compound, space group, case, experimental value, method, remark, result
(1 0 0) C54 TiGe2 surface, Fddd, 3.8 Å film, -, PBE, -, mean nearest-neighbour (NN) spacing 2.542 Å; vertical distance between the film's topmost and bottommost nuclei 2.445 Å; minimum distance between any two atoms 2.455 Å
W2Mo2Ge3Si5, Amm2, "point defect Sn(W) (next to 3 Ge and 7 Si), 16.7% Sn", -, r2SCAN, -, "near-Fermi-level density of states (DOS, window half-width ≈ 0.4 eV) 0.260 states/eV per atom"
(0 1 0) ordered Hf0.5Zr0.5O2 surface, Pmmn, 7.1 Å film, -, LDA, -, electron affinity (EA) 3.00 eV
In2SeS, Pm, "sheet, 1 layer", -, rev-vdW-DF2, -, electron affinity (EA) 4.73 eV
In2Ga2As3N, Pm, -, -, PBEsol, -, V/N 21.8 Å^3/atom
Ge4Si3C3, Cm, "point defect Sb(Ge) (site 3 of 4), 1 in 12", -, PBEsol, doubtful, energy of substitution 1.74 eV
ScInGaAlN4, Pm, -, -, PBE, -, average electronic part of the relative permittivity 6.255
monoclinic InGaO3, C2/m, "(100) surface, 6.3 Å film", -, MACE-MPA-0 (machine-learned potential), -, γ_surf 0.38 J m-2
(0 0 1) MgTiN2 surface, Pnma, 10.7 Å film, -, r2SCAN, doubtful: it includes the strain energy of another functional's geometry, γ_surf 1.60 J m-2
Zr3TiN2, Amm2, -, -, r2SCAN, -, "near-Fermi-level density of states (DOS, window half-width ≈ 0.2 eV) 0.462 states/eV per atom"
(11-20) MoRu surface, P-6m2, 6.8 Å film, -, r2SCAN, -, "near-Fermi-level density of states (DOS, window half-width ≈ 0.2 eV) 1.124 states/eV per atom"
Pb2SnSe3, P-3m1, -, -, PBE, -, unit-cell edge length a 4.360 Å; lattice parameter c 10.69 Å
Pb2O3, P21/c, "(010) surface, 11.5 Å film", -, r2SCAN, -, VBM depth below vacuum 5.26 eV
(10-10) Pd2Si surface, P-62m, 5.6 Å film, Pd2Si (P-62m): work function 5.1 eV, PBEsol, -, work function 4.76 eV
Ga3As2Sb, P3m1, "point defect S(Sb) (site 2 of 2), 1 in 6", -, r2SCAN, -, energy of substitution -0.45 eV
Na3PN2O6, Imm2, -, -, r2SCAN, doubtful: it includes the strain energy of another functional's geometry, E_form -1.26 eV/atom
(11-20) InAl2Sb3 surface, P3m1, 9.0 Å film, -, AM05, -, computed energy band gap 0.89 eV
Hf2TiC3, Immm, "(001) surface, 4.8 Å film", -, SevenNet-0 (machine-learned potential), -, γ_surf 3.50 J m-2
HfTiSi3Ge, Cm, "neutral Si vacancy (next to 1 Ge, 1 Si and 4 Ti), 24-atom cell", -, BLYP, -, "near-Fermi-level density of states (DOS, window half-width ≈ 0.4 eV) 0.315 states/eV per atom"
(1 1 0) Na2PtH6 surface, Fm-3m, 10.2 Å film, -, r2SCAN, -, vertical distance between the film's topmost and bottommost nuclei 9.947 Å; minimum distance between any two atoms 1.626 Å
SnPt3SSe7, Pm, "neutral Pt vacancy (next to 1 S and 5 Se), 24-atom cell, from the pure elements", -, PBE+D3(BJ), -, ΔEf 2.97 eV
(1 0 0) In2AlP2As surface, Imm2, 8.3 Å film, -, HSE06, "doubtful: the k-points may have missed a band edge, or a crossing of bands", electron affinity (EA) 3.56 eV
ordered Hf0.5Zr0.5C, P4/mmm, -, -, PBEsol, -, unit-cell edge length a 3.280 Å; lattice parameter c 4.638 Å; density ρ 9.776 g/cm3; mean nearest-neighbour (NN) spacing 2.319 Å; minimum distance between any two atoms 2.319 Å
Au2AgPd, P-6m2, -, -, PBE, -, "near-Fermi-level density of states (DOS, window half-width ≈ 0.2 eV) 0.400 states/eV per atom; average Fermi velocity 7.960 10⁵ m/s"
(11-20) wurtzite AlN surface, -, 6.3 Å film, -, PBE, -, mean nearest-neighbour (NN) spacing 1.835 Å; vertical distance between the film's topmost and bottommost nuclei 4.695 Å; minimum distance between any two atoms 1.802 Å
VSiC2, P3m1, -, -, PBEsol, -, elastic modulus C33 371.1 GPa; elastic modulus C44 62.88 GPa
fcc Rh, -, "point defect Cu(Rh), 1 in 27", -, PBEsol, -, unit-cell edge length a 3.775 Å; average nearest-neighbor distance at the 12-coordinate dopant site 2.670 Å; volume change per atom -0.364 %
(1 0 0) InBAsP surface, Pmn21, 3.7 Å film, -, HSE06@PBE, -, VBM depth below vacuum 5.81 eV
PtNi2, P-3m1, "(10-11) surface, 6.4 Å film", -, PBE, doubtful: it includes the strain energy of another functional's geometry, γ_surf 2.39 J m-2
MoIrCuAl6, Cm, "point defect Li(Cu), 1 in 4", -, r2SCAN, -, "near-Fermi-level density of states (DOS, window half-width ≈ 0.4 eV) 0.424 states/eV per atom"
(0 1 0) InGa2P3 surface, Imm2, 17.7 Å film, -, HSE06@PBE, -, computed energy band gap 1.49 eV
LiGaGe, F-43m, -, -, r2SCAN, -, polycrystalline shear modulus in the Voigt-Reuss-Hill approximation 42.95 GPa; isotropic Young's modulus in the Voigt–Reuss–Hill (VRH) scheme 103.0 GPa; elastic modulus C11 103.0 GPa; elastic modulus C12 34.16 GPa; elastic modulus C44 49.79 GPa; νH 0.199